We ran DFT (LDA) on monoclinic Y2O3 (at a pressure of 20 GPa) and found that its hole mass (harmonic mean over directions) is 1.916 m_e.